DFT results

HSE06 run on ferroelectric orthorhombic HfO2, H-La pair (H_i–La_Hf), ground-state configuration in each charge state (remark: not checked against measurements) finished: (0/-2) charge transition level above the VBM at -1.5% hydrostatic volume change = 3.939 eV, (0/-2) charge transition level above the VBM at +1.5% hydrostatic volume change = 3.914 eV, Fermi level above E_V at which the stable charge state changes between 0 and -2, with -2% biaxial strain in the (001) plane = 3.823 eV, Fermi level above E_V at which the stable charge state changes between 0 and -2, with +2% biaxial strain in the (001) plane = 3.994 eV, defect level E(0/-2) − E_v, uniaxially stressed along [100] to -1% strain = 3.897 eV, defect level E(0/-2) − E_v, uniaxially stressed along [100] to +1% strain = 3.947 eV
HSE06 run on θ-Al2O3 (space group C2/m), Hf on Al's site next to a vacancy of Al, in its lowest form at each charge (remark: the supercell may bias an open shell's anisotropy; its two charges lie on unlike sites or axes; not checked against measurements) finished: (-1/-2) charge transition level above the VBM at -1.5% hydrostatic volume change = 1.960 eV, (-1/-2) charge transition level above the VBM at +1.5% hydrostatic volume change = 2.075 eV, Fermi level above E_V at which the stable charge state changes between -1 and -2, with -2% biaxial strain in the (001) plane = 1.651 eV, Fermi level above E_V at which the stable charge state changes between -1 and -2, with +2% biaxial strain in the (001) plane = 2.187 eV, defect level E(-1/-2) − E_v, uniaxially stressed along [100] to -1% strain = 2.063 eV, defect level E(-1/-2) − E_v, uniaxially stressed along [100] to +1% strain = 1.971 eV
HSE06 run on wurtzite GaN (space group P63mc), Sn on Ga's site next to interstitial N, in its lowest form at each charge (remark: the pair may not be bound; not checked against measurements) finished: (+2/+1) charge transition level above the VBM at -1.5% hydrostatic volume change = 1.284 eV, (+2/+1) charge transition level above the VBM at +1.5% hydrostatic volume change = 1.334 eV, Fermi level above E_V at which the stable charge state changes between +2 and +1, with -2% biaxial strain in the (001) plane = 1.189 eV, Fermi level above E_V at which the stable charge state changes between +2 and +1, with +2% biaxial strain in the (001) plane = 1.288 eV, (+2/+1) charge transition level above the VBM at -1% strain under uniaxial stress along [100], most favorable defect orientation = 1.230 eV, (+2/+1) charge transition level above the VBM at +1% strain under uniaxial stress along [100], most favorable defect orientation = 1.250 eV
HSE06 run on α-Ge, S-B pair (S_Ge–B_Ge), ground-state configuration in each charge state finished: (+1/0) charge transition level above the VBM at -1.5% hydrostatic volume change = 0.379 eV, (+1/0) charge transition level above the VBM at +1.5% hydrostatic volume change = 0.448 eV, E_v-referenced +1/0 charge-state transition energy at -2% biaxial strain in the (001) plane, most favourable orientation = 0.211 eV, E_v-referenced +1/0 charge-state transition energy at +2% biaxial strain in the (001) plane, most favourable orientation = 0.235 eV, (+1/0) charge transition level above the VBM at -1% strain under uniaxial stress along [110], most favorable defect orientation = 0.336 eV, (+1/0) charge transition level above the VBM at +1% strain under uniaxial stress along [110], most favorable defect orientation = 0.364 eV
HSE06 run on CaF2 (space group Fm-3m), vacancy of Ca next to interstitial F, in its lowest form at each charge (remark: the supercell may bias an open shell's anisotropy; not checked against measurements) finished: (0/-1) charge transition level above the VBM at -1.5% hydrostatic volume change = 1.446 eV, (0/-1) charge transition level above the VBM at +1.5% hydrostatic volume change = 1.396 eV, E_v-referenced 0/-1 charge-state transition energy at -2% biaxial strain in the (001) plane, most favourable orientation = 1.466 eV, E_v-referenced 0/-1 charge-state transition energy at +2% biaxial strain in the (001) plane, most favourable orientation = 1.349 eV, (0/-1) charge transition level above the VBM at -1% strain under uniaxial stress along [110], most favorable defect orientation = 1.430 eV, (0/-1) charge transition level above the VBM at +1% strain under uniaxial stress along [110], most favorable defect orientation = 1.412 eV
HSE06 run on ZnTe (space group F-43m), P on Te's site next to a vacancy of Zn, in its lowest form at each charge (remark: the pair may not be bound; not checked against measurements) finished: (-1/-2) charge transition level above the VBM at -1.5% hydrostatic volume change = 0.655 eV, (-1/-2) charge transition level above the VBM at +1.5% hydrostatic volume change = 0.776 eV, E_v-referenced -1/-2 charge-state transition energy at -2% biaxial strain in the (001) plane, most favourable orientation = 0.739 eV, E_v-referenced -1/-2 charge-state transition energy at +2% biaxial strain in the (001) plane, most favourable orientation = 0.767 eV, (-1/-2) charge transition level above the VBM at -1% strain under uniaxial stress along [110], most favorable defect orientation = 0.709 eV, (-1/-2) charge transition level above the VBM at +1% strain under uniaxial stress along [110], most favorable defect orientation = 0.739 eV
HSE06 run on MgO (space group Fm-3m, no. 225), Ti-Ga pair (Ti_Mg–Ga_Mg), ground-state configuration in each charge state (remark: the pair may not be bound; the supercell may bias an open shell's anisotropy; not checked against measurements) finished: (+2/+1) charge transition level above the VBM at -1.5% hydrostatic volume change = 4.550 eV, (+2/+1) charge transition level above the VBM at +1.5% hydrostatic volume change = 4.543 eV, E_v-referenced +2/+1 charge-state transition energy at -2% biaxial strain in the (001) plane, most favourable orientation = 4.499 eV, E_v-referenced +2/+1 charge-state transition energy at +2% biaxial strain in the (001) plane, most favourable orientation = 4.553 eV, (+2/+1) charge transition level above the VBM at -1% strain under uniaxial stress along [110], most favorable defect orientation = 4.511 eV, (+2/+1) charge transition level above the VBM at +1% strain under uniaxial stress along [110], most favorable defect orientation = 4.496 eV
HSE06 run on zinc-blende GaP (space group F-43m), Te on P's site next to a vacancy of P, in its lowest form at each charge (remark: not checked against measurements) finished: (+2/0) charge transition level above the VBM at -1.5% hydrostatic volume change = 0.758 eV, (+2/0) charge transition level above the VBM at +1.5% hydrostatic volume change = 0.897 eV, E_v-referenced +2/0 charge-state transition energy at -2% biaxial strain in the (001) plane, most favourable orientation = 0.500 eV, E_v-referenced +2/0 charge-state transition energy at +2% biaxial strain in the (001) plane, most favourable orientation = 0.742 eV, (+2/0) charge transition level above the VBM at -1% strain under uniaxial stress along [110], most favorable defect orientation = 0.727 eV, (+2/0) charge transition level above the VBM at +1% strain under uniaxial stress along [110], most favorable defect orientation = 0.803 eV
HSE06 run on rhombohedral LaAlO3 (space group R-3c), Hf on Al's site next to N on O's site, in its lowest form at each charge (remark: rough, as the host's stress is far from linear; not checked against measurements) finished: (+2/0) charge transition level above the VBM at -1.5% hydrostatic volume change = 1.386 eV, (+2/0) charge transition level above the VBM at +1.5% hydrostatic volume change = 1.409 eV, Fermi level above E_V at which the stable charge state changes between +2 and 0, with +2% biaxial strain in the (001) plane = 1.408 eV, (+2/0) charge transition level above the VBM at -1% strain under uniaxial stress along [100], most favorable defect orientation = 1.290 eV, (+2/0) charge transition level above the VBM at +1% strain under uniaxial stress along [100], most favorable defect orientation = 1.377 eV
HSE06 run on rutile SnO2 (space group P42/mnm), Ir on Sn's site, in its lowest form at each charge (remark: the supercell may bias an open shell's anisotropy; not checked against measurements) finished: (+2/+1) charge transition level above the VBM at -1.5% hydrostatic volume change = 0.268 eV, (+2/+1) charge transition level above the VBM at +1.5% hydrostatic volume change = 0.288 eV, Fermi level above E_V at which the stable charge state changes between +2 and +1, with -2% biaxial strain in the (001) plane = 0.318 eV, Fermi level above E_V at which the stable charge state changes between +2 and +1, with +2% biaxial strain in the (001) plane = 0.272 eV, defect level E(+2/+1) − E_v, uniaxially stressed along [100] to -1% strain = 0.282 eV, defect level E(+2/+1) − E_v, uniaxially stressed along [100] to +1% strain = 0.277 eV
HSE06 run on diamond (C), Si-Mg pair (Si_C–Mg_C), ground-state configuration in each charge state finished: (0/-1) charge transition level above the VBM at -1.5% hydrostatic volume change = 4.377 eV, (0/-1) charge transition level above the VBM at +1.5% hydrostatic volume change = 4.239 eV, E_v-referenced 0/-1 charge-state transition energy at -2% biaxial strain in the (001) plane, most favourable orientation = 4.210 eV, E_v-referenced 0/-1 charge-state transition energy at +2% biaxial strain in the (001) plane, most favourable orientation = 3.825 eV, (0/-1) charge transition level above the VBM at -1% strain under uniaxial stress along [110], most favorable defect orientation = 4.330 eV, (0/-1) charge transition level above the VBM at +1% strain under uniaxial stress along [110], most favorable defect orientation = 4.292 eV
HSE06 run on 4H-SiC (space group P63mc, no. 186), vacancy-Mg pair (Vac_C–Mg_Si), ground-state configuration in each charge state (remark: its two charges lie on unlike sites or axes; not checked against measurements) finished: (+1/0) charge transition level above the VBM at -1.5% hydrostatic volume change = 0.376 eV, (+1/0) charge transition level above the VBM at +1.5% hydrostatic volume change = 0.374 eV, Fermi level above E_V at which the stable charge state changes between +1 and 0, with -2% biaxial strain in the (001) plane = 0.387 eV, Fermi level above E_V at which the stable charge state changes between +1 and 0, with +2% biaxial strain in the (001) plane = 0.226 eV, (+1/0) charge transition level above the VBM at -1% strain under uniaxial stress along [100], most favorable defect orientation = 0.365 eV, (+1/0) charge transition level above the VBM at +1% strain under uniaxial stress along [100], most favorable defect orientation = 0.325 eV
HSE06 run on A-La2O3, H-Sr pair (H_i–Sr_La), ground-state configuration in each charge state (remark: the pair may not be bound; not checked against measurements) finished: (0/-2) charge transition level above the VBM at -1.5% hydrostatic volume change = 3.521 eV, (0/-2) charge transition level above the VBM at +1.5% hydrostatic volume change = 3.505 eV, Fermi level above E_V at which the stable charge state changes between 0 and -2, with -2% biaxial strain in the (001) plane = 3.516 eV, Fermi level above E_V at which the stable charge state changes between 0 and -2, with +2% biaxial strain in the (001) plane = 3.408 eV, (0/-2) charge transition level above the VBM at -1% strain under uniaxial stress along [100], most favorable defect orientation = 3.487 eV, (0/-2) charge transition level above the VBM at +1% strain under uniaxial stress along [100], most favorable defect orientation = 3.506 eV
HSE06 run on HfSiO4 (space group I41/amd, no. 141), N-La pair (N_O–La_Hf), ground-state configuration in each charge state (remark: the pair may not be bound; the supercell may bias an open shell's anisotropy; not checked against measurements) finished: (-1/-2) charge transition level above the VBM at -1.5% hydrostatic volume change = 3.105 eV, (-1/-2) charge transition level above the VBM at +1.5% hydrostatic volume change = 3.031 eV, Fermi level above E_V at which the stable charge state changes between -1 and -2, with -2% biaxial strain in the (001) plane = 3.061 eV, Fermi level above E_V at which the stable charge state changes between -1 and -2, with +2% biaxial strain in the (001) plane = 3.056 eV, (-1/-2) charge transition level above the VBM at -1% strain under uniaxial stress along [100], most favorable defect orientation = 3.078 eV, (-1/-2) charge transition level above the VBM at +1% strain under uniaxial stress along [100], most favorable defect orientation = 3.079 eV
HSE06 run on sinoite (Si2N2O), vanadium substituting for Si, ground-state configuration in each charge state (remark: the supercell may bias an open shell's anisotropy; not checked against measurements) finished: (+1/0) charge transition level above the VBM at -1.5% hydrostatic volume change = 1.668 eV, (+1/0) charge transition level above the VBM at +1.5% hydrostatic volume change = 1.560 eV, Fermi level above E_V at which the stable charge state changes between +1 and 0, with -2% biaxial strain in the (001) plane = 1.779 eV, Fermi level above E_V at which the stable charge state changes between +1 and 0, with +2% biaxial strain in the (001) plane = 1.478 eV, defect level E(+1/0) − E_v, uniaxially stressed along [100] to -1% strain = 1.665 eV, defect level E(+1/0) − E_v, uniaxially stressed along [100] to +1% strain = 1.557 eV
HSE06 run on C-type Y2O3, Ge-F pair (Ge_Y–F_O), ground-state configuration in each charge state (remark: its two charges lie on unlike sites or axes; not checked against measurements) finished: (+2/0) charge transition level above the VBM at -1.5% hydrostatic volume change = 3.429 eV, (+2/0) charge transition level above the VBM at +1.5% hydrostatic volume change = 3.239 eV, E_v-referenced +2/0 charge-state transition energy at -2% biaxial strain in the (001) plane, most favourable orientation = 3.428 eV, E_v-referenced +2/0 charge-state transition energy at +2% biaxial strain in the (001) plane, most favourable orientation = 3.165 eV, (+2/0) charge transition level above the VBM at -1% strain under uniaxial stress along [110], most favorable defect orientation = 3.350 eV, (+2/0) charge transition level above the VBM at +1% strain under uniaxial stress along [110], most favorable defect orientation = 3.300 eV
HSE06 run on cubic BAs, Si-Si pair (Si_B–Si_B), ground-state configuration in each charge state (remark: the pair may not be bound; not checked against measurements) finished: (+1/0) charge transition level above the VBM at -1.5% hydrostatic volume change = 1.442 eV, (+1/0) charge transition level above the VBM at +1.5% hydrostatic volume change = 1.472 eV, E_v-referenced +1/0 charge-state transition energy at -2% biaxial strain in the (001) plane, most favourable orientation = 1.234 eV, E_v-referenced +1/0 charge-state transition energy at +2% biaxial strain in the (001) plane, most favourable orientation = 1.315 eV, (+1/0) charge transition level above the VBM at -1% strain under uniaxial stress along [110], most favorable defect orientation = 1.333 eV, (+1/0) charge transition level above the VBM at +1% strain under uniaxial stress along [110], most favorable defect orientation = 1.415 eV
HSE06 run on Cu2O (space group Pn-3m), Cl on O's site next to a vacancy of Cu, in its lowest form at each charge (remark: the supercell may bias an open shell's anisotropy; not checked against measurements) finished: (0/-1) charge transition level above the VBM at -1.5% hydrostatic volume change = 1.963 eV
HSE06 run on zinc-blende Si0.5Ge0.5, vacancy-Sn pair (Vac_Si–Sn_Ge), ordered phase of the alloy, minimum-energy defect configuration at each q (remark: not checked against measurements) finished: (-1/-2) charge transition level above the VBM at -1.5% hydrostatic volume change = 0.652 eV, (-1/-2) charge transition level above the VBM at +1.5% hydrostatic volume change = 0.668 eV, E_v-referenced -1/-2 charge-state transition energy at -2% biaxial strain in the (001) plane, most favourable orientation = 0.670 eV, E_v-referenced -1/-2 charge-state transition energy at +2% biaxial strain in the (001) plane, most favourable orientation = 0.589 eV, (-1/-2) charge transition level above the VBM at -1% strain under uniaxial stress along [110], most favorable defect orientation = 0.576 eV, (-1/-2) charge transition level above the VBM at +1% strain under uniaxial stress along [110], most favorable defect orientation = 0.633 eV
HSE06 run on zinc-blende GaAs, N-Ga pair (N_As–Ga_As), ground-state configuration in each charge state finished: (-1/-2) charge transition level above the VBM at -1.5% hydrostatic volume change = 0.827 eV, (-1/-2) charge transition level above the VBM at +1.5% hydrostatic volume change = 0.796 eV, E_v-referenced -1/-2 charge-state transition energy at -2% biaxial strain in the (001) plane, most favourable orientation = 0.792 eV, E_v-referenced -1/-2 charge-state transition energy at +2% biaxial strain in the (001) plane, most favourable orientation = 0.721 eV, (-1/-2) charge transition level above the VBM at -1% strain under uniaxial stress along [110], most favorable defect orientation = 0.775 eV, (-1/-2) charge transition level above the VBM at +1% strain under uniaxial stress along [110], most favorable defect orientation = 0.789 eV
HSE06 run on beta-Ga2O3, Zn-N pair (Zn_Ga–N_O), ground-state configuration in each charge state (remark: the pair may not be bound; the supercell may bias an open shell's anisotropy; its two charges lie on unlike sites or axes; not checked against measurements) finished: (0/-1) charge transition level above the VBM at -1.5% hydrostatic volume change = 2.198 eV, (0/-1) charge transition level above the VBM at +1.5% hydrostatic volume change = 2.193 eV, Fermi level above E_V at which the stable charge state changes between 0 and -1, with -2% biaxial strain in the (001) plane = 1.995 eV, Fermi level above E_V at which the stable charge state changes between 0 and -1, with +2% biaxial strain in the (001) plane = 2.253 eV, defect level E(0/-1) − E_v, uniaxially stressed along [100] to -1% strain = 2.108 eV, defect level E(0/-1) − E_v, uniaxially stressed along [100] to +1% strain = 2.277 eV
HSE06 run on ordered Hf0.5Zr0.5O2 (space group Pc, no. 7), W-Al pair (W_Hf–Al_Hf), ordered phase of the alloy, minimum-energy defect configuration at each q (remark: the supercell may bias an open shell's anisotropy; not checked against measurements) finished: (+1/0) charge transition level above the VBM at -1.5% hydrostatic volume change = 3.367 eV, (+1/0) charge transition level above the VBM at +1.5% hydrostatic volume change = 3.363 eV, Fermi level above E_V at which the stable charge state changes between +1 and 0, with -2% biaxial strain in the (001) plane = 3.351 eV, defect level E(+1/0) − E_v, uniaxially stressed along [100] to -1% strain = 3.313 eV, defect level E(+1/0) − E_v, uniaxially stressed along [100] to +1% strain = 3.405 eV
HSE06 run on quartz (SiO2) (space group P3221, no. 154), Al-Al pair (Al_Si–Al_Si), ground-state configuration in each charge state (remark: the supercell may bias an open shell's anisotropy; not checked against measurements) finished: (+1/0) charge transition level above the VBM at -1.5% hydrostatic volume change = 0.214 eV, (+1/0) charge transition level above the VBM at +1.5% hydrostatic volume change = 0.184 eV, Fermi level above E_V at which the stable charge state changes between +1 and 0, with -2% biaxial strain in the (001) plane = 0.235 eV, Fermi level above E_V at which the stable charge state changes between +1 and 0, with +2% biaxial strain in the (001) plane = 0.185 eV, (+1/0) charge transition level above the VBM at -1% strain under uniaxial stress along [100], most favorable defect orientation = 0.204 eV, (+1/0) charge transition level above the VBM at +1% strain under uniaxial stress along [100], most favorable defect orientation = 0.180 eV
HSE06 run on diamond cubic Si, vanadium in an interstitial position adjacent to a substitutional Au dopant, ground-state configuration in each charge state (remark: the spin is unsure) finished: (0/-1) charge transition level above the VBM at -1.5% hydrostatic volume change = 0.725 eV, (0/-1) charge transition level above the VBM at +1.5% hydrostatic volume change = 0.733 eV, E_v-referenced 0/-1 charge-state transition energy at -2% biaxial strain in the (001) plane, most favourable orientation = 0.693 eV, E_v-referenced 0/-1 charge-state transition energy at +2% biaxial strain in the (001) plane, most favourable orientation = 0.613 eV, (0/-1) charge transition level above the VBM at -1% strain under uniaxial stress along [110], most favorable defect orientation = 0.652 eV, (0/-1) charge transition level above the VBM at +1% strain under uniaxial stress along [110], most favorable defect orientation = 0.703 eV
HSE06 run on monoclinic ZrO2, O-Ti pair (O_i–Ti_Zr), ground-state configuration in each charge state (remark: not checked against measurements) finished: (0/-2) charge transition level above the VBM at -1.5% hydrostatic volume change = 2.353 eV, (0/-2) charge transition level above the VBM at +1.5% hydrostatic volume change = 2.443 eV, Fermi level above E_V at which the stable charge state changes between 0 and -2, with -2% biaxial strain in the (001) plane = 2.511 eV, Fermi level above E_V at which the stable charge state changes between 0 and -2, with +2% biaxial strain in the (001) plane = 2.378 eV, defect level E(0/-2) − E_v, uniaxially stressed along [100] to -1% strain = 2.366 eV, defect level E(0/-2) − E_v, uniaxially stressed along [100] to +1% strain = 2.426 eV
HSE06 run on CuAu-I ordered InGaAs2 (space group P-4m2), Te on As's site next to a vacancy of Ga, an ordered alloy, in its lowest form at each charge (remark: not checked against measurements) finished: (-1/-2) charge transition level above the VBM at -1.5% hydrostatic volume change = 0.339 eV, (-1/-2) charge transition level above the VBM at +1.5% hydrostatic volume change = 0.372 eV, Fermi level above E_V at which the stable charge state changes between -1 and -2, with -2% biaxial strain in the (001) plane = 0.243 eV, Fermi level above E_V at which the stable charge state changes between -1 and -2, with +2% biaxial strain in the (001) plane = 0.426 eV, Fermi level above E_V at which the stable charge state changes between -1 and -2, for the lowest-energy defect orientation at -1% strain under uniaxial stress along [100], indexed on the tetragonal cell = 0.295 eV, Fermi level above E_V at which the stable charge state changes between -1 and -2, for the lowest-energy defect orientation at +1% strain under uniaxial stress along [100], indexed on the tetragonal cell = 0.350 eV
HSE06 run on wurtzite AlN (space group P63mc, no. 186), Sc-Hf pair (Sc_Al–Hf_Al), ground-state configuration in each charge state (remark: its two charges lie on unlike sites or axes; not checked against measurements) finished: (0/-1) charge transition level above the VBM at -1.5% hydrostatic volume change = 5.159 eV, (0/-1) charge transition level above the VBM at +1.5% hydrostatic volume change = 5.148 eV, Fermi level above E_V at which the stable charge state changes between 0 and -1, with -2% biaxial strain in the (001) plane = 5.585 eV, Fermi level above E_V at which the stable charge state changes between 0 and -1, with +2% biaxial strain in the (001) plane = 4.759 eV, (0/-1) charge transition level above the VBM at -1% strain under uniaxial stress along [100], most favorable defect orientation = 5.250 eV, (0/-1) charge transition level above the VBM at +1% strain under uniaxial stress along [100], most favorable defect orientation = 5.087 eV